At the r²SCAN level, an O atom (bonded to 1 In and 2 Ga; to 1 In, 2 Ga and 1 Zn without the defect; 1.89 Å from the defect) at interstitial H (charge +1; as a hydroxyl; nearest metals In at 2.6 Å, In at 2.7 Å, In at 2.8 Å, Ga at 2.8 Å and Zn at 2.9 Å) in melt-quenched amorphous InGaZnO₄ (quench rate 270 K/ps) (remark: such values missed their lab check; a learned potential made the glass; includes a lasting rearrangement of the glass) shows a ¹⁷O C_Q of 4.64 MHz and an electric field gradient asymmetry parameter of 0.26.